DFT results

Within rVV10, Co3NiF4Br4 [Cm, monoclinic] is found to have a cell volume per atom of 18.8 Å³/atom.
Rb2Ga2SiGe [P-6m2] was studied in r2SCAN, where its cell volume per atom equals 29.5 Å³/atom.
Within r²SCAN+rVV10, CoGa2Se4 [I-42m, tetragonal] is found to have a cell volume per atom of 23.3 Å³/atom.
TiZnGa2 [P4/mmm] was studied in MS2, where its cell volume per atom equals 14.7 Å³/atom.